Simulation summary

- Si3O4N2H2 in C2/c: r2SCAN+rVV10 density 2.46 g/cm³, E_compound − E_competing phases 17 meV/atom, cohesive energy per atom 5.67 eV atom⁻¹